When Cu$_{3}$CoTi$_{4}$ (P4mm) is calculated with vdW-DF-cx, the DOS near E$_{F}$ (about ±0.2 eV) is 0.792 states/eV per atom.
When PdAuY$_{2}$ (Fm$\bar{3}$m) is calculated with DFT (r2SCAN), the DOS near E$_{F}$ (about ±0.2 eV) is 0.643 states/eV per atom, the Fermi-surface average of v$_{F}$ is 6.101 10⁵ m/s, the direction-averaged Drude plasma frequency is 6.092 eV and the orientation-averaged ρλ product is 9.344 10⁻¹⁶ Ω m².